DFT results

[rev-vdW-DF2] Q³ α-cristobalite SiO2(101) surface (4.9 SiOH nm⁻²), band of the Si-O stretch of OH bonded to Si (one mode per cell) at the reacting site after the step O-H* + Hf(OEt)4 → O-Hf(OEt)3* + EtOH, supercell cross-section 1.6 nm² (remark: such values missed their lab check in r2SCAN+rVV10; the product may have lower forms): harmonic frequency = 938 cm⁻¹